{"formula": "copper indium gallium oxide Cu8InGa7O16", "sg": "P1", "xc": "r2SCAN", "mass density [g/cc]": 5.88, "formation energy with respect to competing phases [meV per atom]": 187, "cohesive energy per atom [eV/atom]": 4.39}
{"formula": "europium beryllium nitride EuBe2N2", "sg": "I4/mcm", "xc": "r2SCAN+rVV10", "mass density [g/cc]": 5.83, "formation energy with respect to competing phases [meV per atom]": -76, "cohesive energy per atom [eV/atom]": 5.25, "density of states at the Fermi level [per eV per atom]": 0.10}
{"formula": "Fe3Ni4 intermetallic", "sg": "I4/mmm", "xc": "r2SCAN", "mass density [g/cc]": 8.53, "formation energy with respect to competing phases [meV per atom]": 84, "cohesive energy per atom [eV/atom]": 4.69, "density of states at the Fermi level [per eV per atom]": 0.75}
{"formula": "Mn4SbAs3", "sg": "P-6m2", "xc": "r2SCAN+rVV10", "mass density [g/cc]": 6.48, "formation energy with respect to competing phases [meV per atom]": 28, "cohesive energy per atom [eV/atom]": 3.60, "density of states at the Fermi level [per eV per atom]": 0.41}
{"formula": "manganese nickel rhodium phosphide Mn3Ni2RhP3", "sg": "Amm2", "xc": "r2SCAN", "mass density [g/cc]": 7.09, "formation energy with respect to competing phases [meV per atom]": 14, "cohesive energy per atom [eV/atom]": 4.51, "density of states at the Fermi level [per eV per atom]": 0.34}
{"formula": "SrGa2Ge2", "sg": "P-3m1", "xc": "r2SCAN", "mass density [g/cc]": 5.33, "formation energy with respect to competing phases [meV per atom]": 36, "cohesive energy per atom [eV/atom]": 3.44, "density of states at the Fermi level [per eV per atom]": 0.14}
{"formula": "niobium nitride Nb3N2", "sg": "Immm", "xc": "HSE06", "mass density [g/cc]": 8.38, "formation energy with respect to competing phases [meV per atom]": 107}
{"formula": "yttrium chromium molybdenum oxide Y16CrMo15O48", "sg": "P-1", "xc": "r2SCAN+U", "mass density [g/cc]": 6.22, "formation energy with respect to competing phases [meV per atom]": 2}
{"formula": "GaHf3N2", "sg": "P63/mmc", "xc": "r2SCAN", "mass density [g/cc]": 12.44, "formation energy with respect to competing phases [meV per atom]": 52, "cohesive energy per atom [eV/atom]": 6.68, "density of states at the Fermi level [per eV per atom]": 0.36}
{"formula": "Ni6Zn5Al", "sg": "C2/m", "xc": "r2SCAN", "mass density [g/cc]": 8.43, "formation energy with respect to competing phases [meV per atom]": 1, "cohesive energy per atom [eV/atom]": 3.56, "density of states at the Fermi level [per eV per atom]": 0.30}
{"formula": "Cu2HgGeSe2S2", "sg": "C2", "xc": "r2SCAN", "mass density [g/cc]": 6.01, "formation energy with respect to competing phases [meV per atom]": 19, "cohesive energy per atom [eV/atom]": 3.22}
{"formula": "zirconium gallium nitride Zr3GaN", "sg": "Cmcm", "xc": "r2SCAN", "mass density [g/cc]": 6.92, "formation energy with respect to competing phases [meV per atom]": -61, "cohesive energy per atom [eV/atom]": 6.13, "density of states at the Fermi level [per eV per atom]": 0.52}
{"formula": "mercury zinc sulfide Hg2ZnS3", "sg": "Cmc2_1", "xc": "r2SCAN+rVV10", "mass density [g/cc]": 6.69, "formation energy with respect to competing phases [meV per atom]": 33, "cohesive energy per atom [eV/atom]": 2.50}
{"formula": "bismuth aluminum telluride BiAlTe", "sg": "Pnma", "xc": "r2SCAN+rVV10", "mass density [g/cc]": 6.30, "formation energy with respect to competing phases [meV per atom]": 0, "cohesive energy per atom [eV/atom]": 3.23}
{"formula": "Sc2CF2", "sg": "P-3m1", "xc": "r2SCAN+rVV10", "mass density [g/cc]": 3.82, "formation energy with respect to competing phases [meV per atom]": -69, "cohesive energy per atom [eV/atom]": 6.31}
{"formula": "TaAl3 (tantalum trialuminide)", "sg": "R-3m", "observed": "TaAl3 (DO22, I4/mmm): cohesive energy = 4.79 eV per atom (derived from heat of formation); TaAl3 (I4/mmm): density = 7.02 g/cm³ (given as specific gravity)", "xc": "r2SCAN", "mass density [g/cc]": 6.51, "formation energy with respect to competing phases [meV per atom]": 373, "cohesive energy per atom [eV/atom]": 4.68, "density of states at the Fermi level [per eV per atom]": 0.58}
{"formula": "Hf5C4O", "sg": "I4/m", "xc": "r2SCAN", "mass density [g/cc]": 12.86, "formation energy with respect to competing phases [meV per atom]": 7, "cohesive energy per atom [eV/atom]": 8.03, "density of states at the Fermi level [per eV per atom]": 0.19}
{"formula": "Ag2MgGeTe4", "sg": "I-42m", "xc": "r2SCAN", "mass density [g/cc]": 5.34, "formation energy with respect to competing phases [meV per atom]": 15, "cohesive energy per atom [eV/atom]": 2.87}
{"formula": "NaInTe2", "sg": "Ibam", "xc": "r2SCAN+rVV10", "mass density [g/cc]": 5.27, "cohesive energy per atom [eV/atom]": 2.93}
{"formula": "scandium manganese carbide Sc3MnC3", "sg": "Cmcm", "xc": "r2SCAN", "mass density [g/cc]": 4.06, "formation energy with respect to competing phases [meV per atom]": 28, "cohesive energy per atom [eV/atom]": 5.96, "density of states at the Fermi level [per eV per atom]": 0.56}
{"formula": "Ca2TaN3", "sg": "C2/c", "xc": "r2SCAN", "mass density [g/cc]": 5.32, "formation energy with respect to competing phases [meV per atom]": 81, "cohesive energy per atom [eV/atom]": 5.81}
{"formula": "Ba3(BO3)As", "sg": "P6_3/mmc", "xc": "r2SCAN+rVV10", "mass density [g/cc]": 4.99, "formation energy with respect to competing phases [meV per atom]": -43, "cohesive energy per atom [eV/atom]": 5.63}
{"formula": "YCuAsO", "sg": "P4/nmm", "xc": "HSE06", "mass density [g/cc]": 6.12, "formation energy with respect to competing phases [meV per atom]": 69}
{"formula": "V6IrAl", "sg": "Pm-3", "xc": "r2SCAN", "mass density [g/cc]": 8.08, "formation energy with respect to competing phases [meV per atom]": 30, "cohesive energy per atom [eV/atom]": 5.21, "density of states at the Fermi level [per eV per atom]": 0.86}